Calculated properties

Compound  Space group  Theory  Remark  Formation energy referenced to the P21/m phases of SnMoSe₄ and SnMoS₄ [meV atom⁻¹]
Sn2Mo2Se7S  Pm  r²SCAN+rVV10  doubtful: it includes the strain energy of another functional's geometry  21.29